{"formula": "W2MoRh", "sg": "R-3m", "xc": "MACE-MPA-0 (machine-learned potential)", "V/N [Å³ per atom]": 15.7}
{"formula": "C4HN5", "sg": "P21/c", "case": "at 4 GPa", "xc": "HSE06+D3(BJ)", "calculated electronic band gap [eV]": 4.86}
{"formula": "Ti4Ga2Sn5Ge", "sg": "Cm", "xc": "r²SCAN", "E_form [eV atom⁻¹]": -0.25}
{"formula": "Sc2Ga3", "sg": "Immm", "case": "+0.5% biaxial strain in the (100) plane", "xc": "r²SCAN", "DOS within ~0.2 eV of E_F [states/eV per atom]": 0.652, "ΔE vs. the undeformed cell [meV atom⁻¹]": 0.333, "avg. in-plane stress (+ = tension) [GPa]": 0.853}
{"formula": "La3SnN2", "sg": "I4/mmm", "xc": "HSE12s", "calculated electronic band gap [eV]": 0.00}
{"formula": "YScSe2O6F2", "sg": "Pm", "case": "+1.6% biaxial strain in the (010) plane, other dimensions held", "xc": "HSE06+BSE", "E_b (lowest direct exciton) [eV]": 1.315, "lowest optically allowed excitonic transition energy [eV]": 4.056, "refractive index at 589 nm including excitonic effects": 1.894}
{"formula": "NaHgPS4", "sg": "I-4", "xc": "PET-MAD-S 1.6+D3(BJ) (machine-learned potential)", "remark": "without LO-TO splitting", "ω_max(Γ) [1/cm]": 534}
{"formula": "Cd3SnSe3Te", "sg": "Amm2", "xc": "HSE06", "calculated electronic band gap [eV]": 0.00}
{"formula": "LiAg2SbCl6", "sg": "R3", "xc": "PET-MAD-S 1.6 (machine-learned potential)", "C44 [GPa]": 8.84, "polycrystalline Poisson's ratio ν (Hill average)": 0.387, "v_L (polycrystal) [km/s]": 3.207, "v_t (polycrystal) [km/s]": 1.378, "Debye temperature (elastic) [K]": 160.8}
{"formula": "Ni5PdAl2", "sg": "I4/mmm", "xc": "EAM (force field)", "lowest ω_opt(Γ) (< 0 if imaginary) [1/cm]": 61.62}
{"formula": "alpha-cristobalite silica", "xc": "GGA-PBEsol", "ΔE relative to P6222 [meV atom⁻¹]": -6.96}
{"formula": "Ba2Sc2O5", "sg": "P4/mmm", "case": "at 3 GPa", "xc": "LDA", "calculated minimum direct energy gap [eV]": 1.506}